GGA-PBEsol predicts that a (001) film of CdHfF6 (about 8 Å thick) has an electron affinity of 4.5 eV.
HSE predicts that Ag-site Mg (MgAg) in KAgSiF₆ (#149) (1/6 substitution) (remark: doubtful: the result may have an error that comes from the set-up or the analysis) has a largest spin moment on one atom of 0.147 μB.
r²SCAN gives the neutral N self-interstitial (Nᵢ) in Ta₆NbN₇ (#38) (28-atom simulation cell) a density of states within about 0.4 eV of the Fermi level of 0.153 states/eV per atom.
MEAM (force field) gives Mn₆Fe₆CoNi₂ (#8) a transverse speed of sound in a polycrystal of 2.548 km/s and an elastic Debye temperature of 374.3 K.
r²SCAN+SOC gives HfTa2Nb2 (R-3m) (remark: doubtful: it includes the strain energy of another functional's geometry) an energy of formation of 0.0 eV per atom.
r²SCAN predicts that ordered RuGe₀.₂₅Si₀.₇₅ (#123) has a volume of 13 Å³ per atom.
r²SCAN+SOC predicts that a neutral vacancy on the Si sublattice (VSi) in BaSi (#62) (32-atom simulation cell) has a density of states within about 0.4 eV of the Fermi level of 0.396 states/eV per atom.
HSE gives a neutral vacancy on the C sublattice (VC) in RbCrC₂O₆ (#148) (40-atom simulation cell) (remark: doubtful) a calculated widest gap near the Fermi level of 1.159 eV.